## monoclinic Ir2La2Si(11-1) surface (space group C2/c, #15)
DFT-r2SCAN results
work function φ: 2.73 eV

## tetragonal zinc aluminum telluride (space group I-4, #82)
DFT-r2SCAN results
volume: 31.1 Å³ per atom